[RPA on r2SCAN's orbitals] Ti_i in amorphous La2O3, charge +4, mean over cells (remark: not checked against measurements; a learned potential made the glass; a saddle is unconfirmed; a lower path may be missing; the glass settles at the lowest site, which raises the barrier; from 1 of 3 cells): change from r2SCAN in the barrier to migrate 10 Å from its lowest site = 0.72 eV